the vapor-phase protolysis SiH(CH3)2(N(CH3)2) + H2 → SiH2(CH3)(N(CH3)2) + CH4 was studied in ωB97M-V//ωB97X-D3(BJ), where its Eckart-barrier tunneling enhancement factor at the highest saddle point at 100 °C equals 7.5, its Eckart-barrier tunneling enhancement factor at the highest saddle point at 200 °C equals 2.8, its Eckart-barrier tunneling enhancement factor at the highest saddle point at 300 °C equals 1.9 and its Eckart-barrier tunneling enhancement factor at the highest saddle point at 400 °C equals 1.6.

An In atom (bonded to 2 O of the surface) of the adsorbed product of the step O-H* + InCp → O-In* + CpH on hydroxylated wurtzite ZnO(0001) (5.6 bridging OH/nm²) (coverage 0.92 per nm²) was studied in r²SCAN ΔSCF on r²SCAN+rVV10 geometries (remark: not checked against measurements; the slab has an unscreened polarization field; the product may have lower forms), where its core-level In 3d5/2 binding-energy shift (relative to In bonded to 5 C in gaseous InCp) equals -2.91 eV, its initial-state part of the In 3d5/2 shift (relative to In bonded to 5 C in gaseous InCp) equals -1.59 eV and its final-state (screening) part of the In 3d5/2 shift (relative to In bonded to 5 C in gaseous InCp) equals -1.32 eV.

Within harmonic transition-state theory on RPBE//rev-vdW-DF2, the elementary step C2H6* + * → C2H5* + H* on Rh(100) (remark: the reactant is unbound in this method, so this means little) is found to have a log10 of the forward rate constant in s⁻¹ at 200 °C of 5.7, a log10 of the forward rate constant in s⁻¹ at 300 °C of 6.8 and a log10 of the forward rate constant in s⁻¹ at 400 °C of 7.5.

Within harmonic transition-state theory on optB88-vdW//rev-vdW-DF2, the reaction Zr(MeCp)(CH3)* → Zr(CH3)* + (MeCp)* on Si-terminated ZrSi2(021) (axes c < a < b) (remark: the same calculation in rev-vdW-DF2 missed its lab check on barriers; no saddle was found on the path) is found to have a log10 of the forward rate constant in s⁻¹ at 200 °C of -3.1, a log10 of the forward rate constant in s⁻¹ at 300 °C of 0.1, a log10 of the forward rate constant in s⁻¹ at 400 °C of 2.5 and a log10 of the reverse reaction rate per site in s⁻¹ at unit coverages and 300 °C of 8.0.